* an isolated pair of neutral Cr and Sr atoms, lowest electronic state found, relative to the separate atoms: scalar-relativistic MP2 (remark: not checked against measurements; less sure, as one determinant describes the pair poorly; far from CCSD(T), as second order isn't enough) interaction energy (1.5 Å apart) 13.04 eV
* L12 Al3Li(111) roughened by a half-monolayer strip of its own atoms between two straight steps, steps about 14.7 Å apart, 166 Å² surface cell: r2SCAN (remark: not checked against measurements) fraction of reflected electrons that keep their in-plane wavevector 0.47, fraction of electrons reflected into another band 0.40
* the reaction Ir(acac)(CO)2* + O* → Ir(CO)2* + CH3C(O)2CHC(CH3)O* on Ir(111), acac: acetylacetonate: r2SCAN+rVV10//rev-vdW-DF2 (remark: this method puts whole depositions too far uphill) reaction energy (each species adsorbed separately) 0.50 eV
* Si(111), with one H on each top Si atom, etch step (*Si)3SiBr + HBr(g) → (*Si)2SiBr2 + *SiH (HBr breaking the Si-Si back bond), 1.15 nm² cell: transition-state theory on RPBE//r2SCAN+rVV10 (remark: r2SCAN+rVV10 missed its lab check on barriers; a higher saddle may lie on the way; a lower path may exist; other bonds change too) log10 of the rate of crossing the barrier in s⁻¹ (from the gas at 1 Torr, per free site, 25 °C) -36.7, log10 of the rate of crossing the barrier in s⁻¹ (from the gas at 1 Torr, per free site, 250 °C) -19.8, log10 of the rate of crossing the barrier in s⁻¹ (from the gas at 1 Torr, per free site, 600 °C) -10.8
* C–Kr pair (neutral atoms, isolated), most stable electronic state found within the spin-unrestricted approach: scalar-relativistic Hartree-Fock (remark: unlike r2SCAN's) net number of unpaired spins (0.125 Å apart) 4, net number of unpaired spins (0.15 Å apart) 4, net number of unpaired spins (0.2 Å apart) 4, net number of unpaired spins (0.25 Å apart) 4
* TiN(001)/amorphous HfO2/TiN(001) with an excess of 5.2 O atoms nm⁻², Hf atom (bonded to 6 O at 2.05 to 2.19 Å; 3.0 Å from the defect's centre; 2.9 Å into the amorphous HfO2 from the electrode's outer plane) at an N vacancy (in the electrode's outer plane) in a stack: PBEsol ΔSCF on r2SCAN geometries (remark: atoms' shifts narrowly missed their lab check; one small model of the interface; the stack has a lower, rebuilt form; atoms move off their sites; the frozen core made Hf's shifts 21% too large in test molecules) core-level Hf 4f binding-energy shift (relative to the same atom without the defect) -0.04 eV, initial-state part of the Hf 4f shift (relative to the same atom without the defect) 0.00 eV, final-state (screening) part of the Hf 4f shift (relative to the same atom without the defect) -0.04 eV
* reaction Mo(N(CH3)2)4* → Mo(CH3NCH2)(N(CH3)2)3* + H* on Mo(110): harmonic transition-state theory on rev-vdW-DF2 (remark: this method missed its lab check on barriers) log10 of the forward rate constant in s⁻¹ (200 °C) 10.1, log10 of the forward rate constant in s⁻¹ (300 °C) 10.6, log10 of the forward rate constant in s⁻¹ (400 °C) 10.9, log10 of the backward rate constant in s⁻¹ (300 °C, per site at unit coverages) -1.4, log10 of the reaction probability per collision from the gas (300 °C) 0.0
* AlN, nitrogen antisite on the aluminum site (N_Al), charge +3, spin 1/2, about Cs symmetry, nucleus: Al with 4 N at 1.88 to 1.90 Å, 4.6 Å from the atom with the most spin, mean of 2 alike: PBEsol on HSE06 geometries quadrupole coupling eQVzz/h of ²⁷Al 1.90 MHz, net spin on the atom (in its Voronoi cell) 0.005 electrons
* Al (3 3 5) surface (Fm-3m), off-cut from (111), not reconstructed: LDA on rescaled PBEsol geometries (remark: not checked against measurements) surface energy 1.11 J/m² [observed: Al (Fm-3m): mean surface energy 1.12 J/m²]
* pristine surface of amorphous InGaZnO4, N atom (bonded to 2 C and Hf) of intact adsorbed Hf(NMe2)4, adsorbate coverage of 0.86 per nm²: HSE06 ΔSCF on r2SCAN+rVV10 geometries (remark: not checked against measurements; one small patch, and a learned potential made the glass; partly dissociated, with a bond stretched by over 18%) core-level N 1s binding-energy shift (relative to N bonded to 2 C and Hf in gaseous Hf(NMe2)4) 0.68 eV
* Ta2N (P-3m1), randomly distributed N vacancies, 12.1 defects per 100 lattice sites, i.e. 36% of the N sublattice, static lattice, directionally averaged: LDA + Kubo-Greenwood on PBEsol geometries (remark: not checked against measurements; a cell changed shape, which a film might not allow) residual resistivity 131 μΩ cm, residual resistivity per defect concentration 11 μΩ cm per % of sites
* monoclinic ZrO2, substitutional selenium impurity at the oxygen site (Se_O), charge 0, on the O site with 3 Zr at 2.05 to 2.16 Å, atom: O with 4 Zr at 2.08 to 2.28 Å, 4.4 Å from the defect: HSE06 ΔSCF on r2SCAN geometries (remark: such values missed their lab check) core-level O 1s binding-energy shift (relative to the same site in the perfect crystal) 0.31 eV, core-level O 1s binding-energy shift (relative to the mean over O's sites in the perfect crystal) 0.56 eV
* wurtzite-structure Ga0.75Sc0.25N with 8.33% of its cation sites occupied by In, fully relaxed, single Ga32Sc12In4N48 SQS: LDA (remark: not checked against measurements) electromechanical coupling kt² 7.7 %
* polar orthorhombic (Pca21) ZrO2 with Gd on 12.5% of the cation sites and Ta on 12.5% of the cation sites, stress-free, one quasi-random Zr24Gd4Ta4O64 cell, single domain, axis 1 the long one and 3 along the polarization as counted from fluorite: LDA (remark: not checked against measurements; uncertain, as one strain is very soft) piezoelectric constant d33 -4.7 pm/V, piezoelectric constant d31 -1.2 pm/V, piezoelectric constant d32 -2.4 pm/V, piezoelectric constant d15 -2.1 pm/V, piezoelectric constant d24 10.4 pm/V
* H–Ar pair (neutral atoms, isolated), lowest potential curve found, separated-atom asymptote set to zero: scalar-relativistic ωB97M-V (remark: not checked against measurements) interaction energy (1.2 Å apart) 3.715 eV, interaction energy (1.3 Å apart) 2.831 eV, interaction energy (1.4 Å apart) 2.174 eV, interaction energy (1.5 Å apart) 1.676 eV, interaction energy (1.6 Å apart) 1.294 eV, interaction energy (1.8 Å apart) 0.773 eV
* polar orthorhombic (Pca21) HfO2 with Sc on 6.25% of the cation sites and F on 3.12% of the anion sites, stress-free, one quasi-random Hf30Sc2O62F2 cell, uniform polarization reversal with oxygen crossing the cation planes, through Pbcm: HSE06 on r2SCAN+rVV10 geometries (remark: not checked against measurements) switching barrier 187.0 meV per formula unit
* F⁻ + CF3CCHF channel in DEA to gaseous CF3CF=CHF, parent molecule: (Z)-1,2,3,3,3-pentafluoropropene: B2GP-PLYP-D3(BJ)//ωB97X-D3(BJ) (remark: not checked against measurements) thermochemical threshold energy at 0 K 1.80 eV
* SiC (P63mc), single-layer Shockley stacking fault, (1,3) in Zhdanov's notation, in the (0001) plane, polytype 4H (Ramsdell), Zhdanov stacking sequence running towards the Si face: r2SCAN expansion normal to the fault 0.001 Å, step in an electron's potential energy across the fault (going towards the cation face) -0.002 eV
* gas-phase reaction AlF3(py) → AlF3 + pyridine, py: pyridine: ωB97M(2)//PBE0-D3(BJ) (remark: this method missed its lab check) bond dissociation enthalpy at 298 K 178.7 kJ/mol
* reaction Al(CH3CH(CH2)CH3)3F* + TiF3* → Al(CH3CH(CH2)CH3)2F* + Ti(CH3CH(CH2)CH3)F3* on Al-terminated γ-TiAl(110): optB88-vdW//rev-vdW-DF2 (remark: this method puts whole depositions too far uphill) reaction energy (each species adsorbed separately) -0.62 eV
* LaF2 → LaF + F (gas phase): PBE0-D3(BJ)//ωB97X-D3(BJ) (remark: not checked against measurements) bond dissociation energy at 0 K 6.53 eV
* gaseous AlH2I, name: dihydridoiodoaluminium: ωB97X-D3(BJ) zero-point energy 0.384 eV
* Al–W pair (neutral atoms, isolated), lowest potential curve found, separated-atom asymptote set to zero: scalar-relativistic r2SCAN (remark: not checked against measurements; lacks spin-orbit coupling, which matters here) interaction energy (1.5 Å apart) 13.16 eV, interaction energy (1.6 Å apart) 8.510 eV, interaction energy (1.8 Å apart) 2.886 eV, interaction energy (2 Å apart) 0.083 eV, interaction energy (2.2 Å apart) -1.151 eV, interaction energy (2.4 Å apart) -1.780 eV
* intralayer H interstitial in free-standing monolayer 2H-WSe2: HSE06 (remark: not checked against measurements) formation energy when neutral (from H2 gas) 1.45 eV